{"compound": "W₂Ir₉Pt", "space_group": "P4/mmm", "system": "neutral W antisite on the Ir site (W_Ir) (site 3 of 4), relative to the pure elements, supercell of 48 atoms", "method": "PBEsol", "E_form [eV]": 0.4}
{"compound": "Al3BP2As2", "space_group": "R3m", "system": "neutral B vacancy, 32-atom cell, from the pure elements", "method": "SevenNet-0 (machine-learned potential)", "E_form [eV]": -0.2}
{"compound": "In₆AlAs₂Sb₅", "space_group": "Cm", "system": "neutral vacancy on the In sublattice (V_In) (site 3 of 6), relative to the pure elements, supercell of 42 atoms", "method": "PBEsol", "E_form [eV]": 1.9}
{"compound": "Zr4Co7Ge6", "space_group": "Im-3m", "system": "neutral Co vacancy (6-fold site), 34-atom cell, from the pure elements", "method": "r2SCAN", "E_form [eV]": 1.9}
{"compound": "ZrPdAs", "space_group": "P6₃/mmc", "system": "neutral Pd antisite on the Zr site (Pd_Zr) (site 2 of 2), relative to the pure elements, supercell of 36 atoms", "method": "PBEsol", "remark": "doubtful", "E_form [eV]": 2.3}
{"compound": "GaAl₃PAs₃", "space_group": "P3m1", "system": "neutral Cu at an interstitial site (Cuᵢ), relative to the pure elements, supercell of 32 atoms", "method": "PBEsol", "E_form [eV]": 1.6}
{"compound": "SrYAl₄", "space_group": "F-43m", "system": "neutral interstitial Sr (Srᵢ), relative to the pure elements, supercell of 24 atoms", "method": "HSE06", "remark": "doubtful: it includes the strain energy of another functional's geometry", "E_form [eV]": 5.7}
{"compound": "CaH2O2", "space_group": "P21/c", "system": "neutral O vacancy (5-fold site), 40-atom cell, from the pure elements", "method": "PBEsol", "E_form [eV]": 4.2}
{"compound": "ScAl₂Si", "space_group": "I-4m2", "system": "neutral vacancy on the Al sublattice (V_Al) (site 2 of 2), relative to the pure elements, supercell of 36 atoms", "method": "HSE06", "remark": "doubtful: it includes the strain energy of another functional's geometry", "E_form [eV]": 2.0}
{"compound": "Mg₃RhPd₂Ga₃", "space_group": "P-62m", "system": "neutral Rh antisite on the Mg site (Rh_Mg), relative to the pure elements, supercell of 27 atoms", "method": "MS0", "remark": "doubtful: it includes the strain energy of another functional's geometry", "E_form [eV]": 0.4}
{"compound": "CuGe₂P₃", "space_group": "Cc", "system": "neutral vacancy on the P sublattice (V_P) (site 3 of 3), relative to the pure elements, supercell of 36 atoms", "method": "HSE06", "remark": "doubtful: it includes the strain energy of another functional's geometry", "E_form [eV]": 2.5}
{"compound": "YOs3B2", "space_group": "P6/mmm", "system": "neutral Os-on-Y antisite, 36-atom cell, from the pure elements", "method": "HSE06", "remark": "doubtful: it includes the strain energy of another functional's geometry", "E_form [eV]": 3.1}